First-principles data

a-Si₂N₂O, reaction Si-N + HCl → Si-Cl + H-N of one molecule with one Si-N bond, at one 1.87 Å bond picked for a low product, with the attacked Si bonded to 1 O and 3 N, and the leaving N to 3 Si at angles of 89° and 153° to the bond, in the product
functional: r2SCAN+rVV10
remark: a learned potential made the glass
distance from the attacked Si to the leaving N: 3.10 Å
distance from the attacked Si to the molecule's Cl: 2.09 Å
distance from the molecule's Cl to the transferred H: 3.29 Å
distance from the leaving N to the transferred H: 1.01 Å